First-principles data

crystal  symmetry  case  method  remark  result
Cs1 F2  I4/mmm, No. 139  (001) face, 10.7-Å-thick slab  PBEsol  -  DOS near E$_F$ (about ±0.2 eV) 0.958 states/eV per atom
Ga5 Mg1  C2/m, No. 12  -  LDA  -  DOS near E$_F$ (about ±0.2 eV) 0.346 states/eV per atom
Mg5 Zr4  I4/mmm, No. 139  -  r2SCAN+SOC  -  DOS near E$_F$ (about ±0.2 eV) 0.611 states/eV per atom
Sc4PdCu2Ga  R-3m  (10-10) surface, 6.6 Å film  HSE06  -  DOS near E$_F$ (about ±0.2 eV) 0.487 states/eV per atom
Al4 Mg1 Y1  Immm, No. 71  -  r²SCAN  -  DOS near E$_F$ (about ±0.2 eV) 0.341 states/eV per atom
Ta10Nb  C2/m  (001) surface, 21.3 Å film  rev-vdW-DF2  -  DOS near E$_F$ (about ±0.2 eV) 1.244 states/eV per atom
Al6 Cu3 Ni1  P3m1, No. 156  (11$\bar{2}$0) face, 4.1-Å-thick slab  r²SCAN  -  DOS near E$_F$ (about ±0.2 eV) 0.345 states/eV per atom
Al2 Au6 Cu1  Fmmm, No. 69  (001) face, 12.4-Å-thick slab  r2SCAN+SOC  doubtful  DOS near E$_F$ (about ±0.2 eV) 0.317 states/eV per atom
L12 TiAl$_3$  Pm$\bar{3}$m, No. 221  -  r²SCAN  -  DOS near E$_F$ (about ±0.2 eV) 0.558 states/eV per atom; mean Fermi velocity ⟨v$_F$⟩ 5.277 10⁵ m/s
Mn1 Nb1 Ru1 Ti1  P4mm, No. 99  (110) face, 19.3-Å-thick slab  r²SCAN  -  DOS near E$_F$ (about ±0.2 eV) 0.446 states/eV per atom
Pt4 Ta1  I4/m, No. 87  (101) face, 13.3-Å-thick slab  HSE06  -  DOS near E$_F$ (about ±0.2 eV) 0.484 states/eV per atom
Ba5 In2 Zn1  Pbam, No. 55  (010) face, 21.2-Å-thick slab  SOGGA  -  DOS near E$_F$ (about ±0.2 eV) 0.885 states/eV per atom